First-principles data

## InGaZnO4 (space group P2/m), Hf on In's site next to Li on Zn's site, with its cations ordered, in its lowest form at each charge
DD-r2SCAN results
remark: not checked against measurements
(0/+) thermodynamic transition level above the valence band edge: 0.84 eV
d(E$_{T}$ − E$_{V}$)/dp, +1/0 level: -20 meV/GPa
d(E$_{C}$ − E$_{T}$)/dp, +1/0 level: 43 meV/GPa

## 4H-SiC (space group P63mc), Ti on C's site, on the 2b site with 4 Si neighbours at a mean 1.88 Å
r2SCAN with HSE06 band edges results
remark: less sure for a partly filled d or f shell; the host's gap may be too narrow; this method missed its lab check
(+/2+) thermodynamic transition level above the valence band edge: 1.64 eV
(+/2+) thermodynamic transition level below the conduction band edge: 1.50 eV
(0/+) thermodynamic transition level above the valence band edge: 2.61 eV
donor ionization energy (0/+): 0.52 eV
experiment: SiC (4H, P63mc): defect level below the conduction band 0.16 eV (for Ti, donor)

## sapphire (alumina), interstitial Ag atom (Ag$_\text{i}$)
r2SCAN with HSE06 band edges results
remark: a lower state may be missing; the guest may have taken a host atom's site; less sure for a partly filled d or f shell; an unsure finite-size correction; the carriers may be the host's own; a charge may not be stable; the host's gap may be too narrow
(3+/4+) thermodynamic transition level above the valence band edge: 0.58 eV
(3+/4+) thermodynamic transition level below the conduction band edge: 7.53 eV

## rhombohedral molybdenum disulfide, interstitial Cr atom (Cr$_\text{i}$)
r2SCAN+rVV10 with HSE06 band edges results
remark: a lower state may be missing; less sure for a partly filled d or f shell
(0/+) thermodynamic transition level above the valence band edge: 1.41 eV
donor ionization energy (0/+): 0.02 eV

## divacancy on the sulfur sublattice within a single atomic plane of free-standing puckered SnS (monolayer)
r2SCAN+rVV10+SOC results
remark: the same atoms are lower as another defect; one charge is never the lowest in HSE06 (negative U); such values missed their lab check
(0/+) thermodynamic transition level above the valence band edge: 0.50 eV
donor ionization energy (0/+): 1.28 eV
ε(+1/0) vs. vacuum: -4.46 eV

## cubic boron nitride, C on the B site (C$_\text{B}$)
HSE06 results
remark: the host's gap may be too narrow; this method missed its lab check
(-/+) thermodynamic transition level above the valence band edge: 5.15 eV
(-/+) thermodynamic transition level below the conduction band edge: 0.64 eV

## HZO (space group P-1), Bi on the Hf site (Bi$_\text{Hf}$), ordered alloy
DD-RSH-CAM results
remark: spin-orbit coupling matters here, and is left out; this method missed its lab check
(-/+) thermodynamic transition level above the valence band edge: 2.69 eV
(-/+) thermodynamic transition level below the conduction band edge: 3.83 eV

## Ge on Se's site in free-standing monolayer InSe
r2SCAN+rVV10 results
remark: such values missed their lab check
acceptor ionization energy (-/0): 1.50 eV
(-/0) thermodynamic transition level below the conduction band edge: 0.57 eV
ε(0/-1) vs. vacuum: -4.76 eV
(2-/-) thermodynamic transition level above the valence band edge: 2.34 eV
(2-/-) thermodynamic transition level below the conduction band edge: -0.26 eV
ε(-1/-2) vs. vacuum: -3.93 eV

## beta-Ga2O3 (space group C2/m), vanadium (V, which isn't a vacancy) on Ga's site, on the 4i site with 6 O neighbours at a mean 2.00 Å
DD-RSH-CAM results
remark: less sure for a partly filled d or f shell; a charge may not be stable; the host's gap may be too wide; this method missed its lab check
acceptor ionization energy (-/0): 5.72 eV
(-/0) thermodynamic transition level below the conduction band edge: 0.03 eV

## β-silicon nitride (space group P6$_{3}$/m), C on the N site (C$_\text{N}$), nitrogen site having 3 silicon neighbours, mean distance 1.74 Å, excess of spin-up over spin-down worth 1 μB at charge 0 and 0 μB at charge -1, charge 0 relaxed to a metastable form
HSE06 results
acceptor ionization energy (-/0): 1.98 eV
(-/0) thermodynamic transition level below the conduction band edge: 3.79 eV

## HfO2 (space group Pca21), interstitial P
DD-RSH-CAM results
remark: a lower state may be missing; this method missed its lab check
(+/3+) thermodynamic transition level above the valence band edge: 4.27 eV
(+/3+) thermodynamic transition level below the conduction band edge: 2.84 eV
(-/+) thermodynamic transition level above the valence band edge: 4.56 eV
(-/+) thermodynamic transition level below the conduction band edge: 2.54 eV
(3-/-) thermodynamic transition level above the valence band edge: 5.05 eV
(3-/-) thermodynamic transition level below the conduction band edge: 2.06 eV

## 2H-MoSe2 (space group P63/mmc), As on Mo's site
HSE06 results
remark: this method missed its lab check
acceptor ionization energy (-/0): 0.59 eV
(-/0) thermodynamic transition level below the conduction band edge: 0.82 eV

## tungstenite (tungsten disulfide) (space group P6$_{3}$/mmc), Sn on the W site (Sn$_\text{W}$)
HSE06 results
(2-/-) thermodynamic transition level above the valence band edge: 1.07 eV
(2-/-) thermodynamic transition level below the conduction band edge: 0.52 eV

## zirconia (space group P4$_{2}$/nmc), Cr on the Zr site (Cr$_\text{Zr}$)
r2SCAN with HSE06 band edges results
remark: less sure for a partly filled d or f shell; the host's gap may be too narrow; this method missed its lab check
acceptor ionization energy (-/0): 2.67 eV
(-/0) thermodynamic transition level below the conduction band edge: 3.03 eV
(2-/-) thermodynamic transition level above the valence band edge: 4.64 eV
(2-/-) thermodynamic transition level below the conduction band edge: 1.07 eV

## In_Bi defect in a free-standing BiOCl monolayer
r2SCAN+rVV10 results
remark: the carrier is lower when delocalised; such values missed their lab check
(0/2+) thermodynamic transition level above the valence band edge: -0.29 eV
(0/2+) thermodynamic transition level below the conduction band edge: 3.49 eV
ε(+2/0) vs. vacuum: -8.00 eV

## bixbyite indium oxide (space group Ia-3), B on the In site (B$_\text{In}$), Wyckoff 24d, CN = 6 (O), d$_{avg}$ = 2.19 Å
G0W0@r2SCAN + r2SCAN relaxation energies results
remark: the carriers may be the host's own; a charge may not be stable; the host's gap may be too narrow; the carriers probably lie mostly on the host's atoms; not converged with the cell's size; not checked against measurements
(2+/3+) thermodynamic transition level above the valence band edge: 0.19 eV